r²SCAN predicts that UAlSr2S6 [P2_1/c] has a magnitude of the U spin magnetic moment with spin-orbit coupling of 1.07 μ_B.

r²SCAN+rVV10 predicts that PaCuLiTe3 [Cmcm] has a magnitude of the Pa spin magnetic moment with spin-orbit coupling of 0.81 μ_B.

r²SCAN+U predicts that Cs2WOF5 [I4mm] has a magnitude of the W spin magnetic moment with spin-orbit coupling of 0.36 μ_B and a net spin moment μS from a spin-orbit calculation of 0.98 μB per formula unit.

r²SCAN+U+rVV10 predicts that TlCoMnCl6 [P1] has a magnitude of the Co spin magnetic moment with spin-orbit coupling of 2.65 μ_B, a magnitude of the Mn spin magnetic moment with spin-orbit coupling of 3.86 μ_B and a net spin moment μS from a spin-orbit calculation of 1.00 μB per formula unit.

r²SCAN gives Ce2Pt4BeSi3 [P-4m2] a magnitude of the Ce spin magnetic moment with spin-orbit coupling of 0.81 μ_B.

r²SCAN+U predicts that FrMnF4 [P4/n] has a magnitude of the Mn spin magnetic moment with spin-orbit coupling of 3.29 μ_B and a net spin moment μS from a spin-orbit calculation of 4.00 μB per formula unit.

r²SCAN gives GaIrMnCr [F-43m] a magnitude of the Cr spin magnetic moment with spin-orbit coupling of 2.86 μ_B, a magnitude of the Mn spin magnetic moment with spin-orbit coupling of 3.69 μ_B, a magnitude of the Ir spin magnetic moment with spin-orbit coupling of 0.25 μ_B and a net spin moment μS from a spin-orbit calculation of 1.02 μB per formula unit.

r²SCAN+rVV10 predicts that HfLaSb [I4/mmm] has a magnitude of the La spin magnetic moment with spin-orbit coupling of 0.20 μ_B.

r²SCAN+U+rVV10 gives SnIn2MnCl6 [R-3] a magnitude of the Mn spin magnetic moment with spin-orbit coupling of 4.46 μ_B.

r²SCAN+rVV10 gives GdRbFr2Cl6 [Fm-3m] a magnitude of the Gd spin magnetic moment with spin-orbit coupling of 6.91 μ_B and a net spin moment μS from a spin-orbit calculation of 6.97 μB per formula unit.

r²SCAN predicts that CaCuNpSe3 [Cmcm] has a magnitude of the Np spin magnetic moment with spin-orbit coupling of 3.58 μ_B and a net spin moment μS from a spin-orbit calculation of 3.88 μB per formula unit.

r²SCAN+rVV10 predicts that ThCu2NaCl8 [P-1] has a magnitude of the Cu spin magnetic moment with spin-orbit coupling of 0.35 μ_B.